We ran transition-state theory on r2SCAN+rVV10 on the reaction OH* + FC6H4NH2 → C6H5FN* + H2O on model SiOCH: methylated a-SiO2, 2.8 Si-CH3 nm⁻², 1.4 OH nm⁻² (1.45 nm² supercell, gas pressure 10 Pa) (remark: this method missed its lab check on sticking probabilities; one patch of a glass that a learned potential made; the slab may have a lower form; with estimated vibrations) and found that its log10 of the net rate per site in s⁻¹ at 150 °C, ignoring competing reactions is -11.8, its log10 of the net rate per site in s⁻¹ at 250 °C, ignoring competing reactions is -9.9, its log10 of the net rate per site in s⁻¹ at 350 °C, ignoring competing reactions is -8.6 and its log10 of the net rate per site in s⁻¹ at 450 °C, ignoring competing reactions is -7.6.
We ran HSE06 (relaxed in HSE06) on interstitial H in amorphous Ga-Zn oxide (Ga:Zn = 5:1) (174-atom sample no. 2, Fermi level at the conduction band minimum, against ½H2) (remark: a learned potential made the glass; not checked against measurements; includes a lasting rearrangement of the glass) and found that its defect formation energy at the lowest-energy site (q = -1, OH beside two trapped electrons) is -0.17 eV.
We ran ωB97M-V//ωB97X-D3(BJ) on the gas-phase dissociative ionization e⁻ + 1-C4H8 → C2H5⁺ + C2H3 + 2 e⁻ (parent molecule: 1-butene) and found that its thermochemical onset at 0 K is 12.24 eV.
When Si-Cl bond scission (SiO2 with Cl residue, cluster model: Si(OSiH3)3-Cl, etchant: HF2⁻, solvent: water) (3 extra explicit H2O, [etchant] = 1 M, associative pathway) is calculated with ωB97M-V/C-PCM//B3LYP-D4 (remark: this method missed its lab check), the Δ‡G at 25 °C (greatest increase from the reactants or any preceding local minimum) is 43.3 kJ/mol and the log10 k (Eyring, per bond, k in s⁻¹, 25 °C, 1 M etchant) is 5.2.